First-principles data

## α-quartz SiO2 (space group P3221), C_{Si}–C_{Si} pair, charge +1, spin 1/2, about C1 symmetry, nucleus: O with 2 Si at 1.60 to 1.61 Å, 2.6 Å from the atom with the most spin
HSE06 results
spin-up minus spin-down p occupation in the atom's PAW sphere: 0.013 electrons

## the reaction CH* → C* + H* on Si-terminated PtSi(011) (axes b < a < c)
rev-vdW-DF2 results
remark: this method missed its lab check; the surface itself rearranges
forward activation barrier from the adsorbed reactant: 2.09 eV

## S at the Σ5 (210)[001] symmetric tilt grain boundary in fcc Cu, substituting on the most open Cu site, one solute atom per 0.86 nm²
r²SCAN results
remark: this method missed its lab check
segregation energy relative to a substitutional site in bulk Cu (negative = favorable segregation): -0.43 eV

## reaction Ir(EtCp)(cod)* → Ir(cyclo[C(CHCH3)CHCHCHCH])(cod)* + H* on Si-terminated IrSi(011) (axes b < a < c), cod: 1,5-cyclooctadiene
harmonic transition-state theory on r2SCAN+rVV10//rev-vdW-DF2 results
remark: the same calculation in rev-vdW-DF2 missed its lab check on barriers; the barrier may be too low, as DFT didn't follow the whole path; the barrier may be far too high, as the path may not begin at the reactant's lowest pose
200 °C forward rate constant, log10(k/s⁻¹): 3.1
300 °C forward rate constant, log10(k/s⁻¹): 4.8
400 °C forward rate constant, log10(k/s⁻¹): 6.1
log10 of the reverse rate constant in s⁻¹ at 300 °C, per site at unit coverages: -9.6
log10 of the reactive sticking probability at 300 °C: -0.2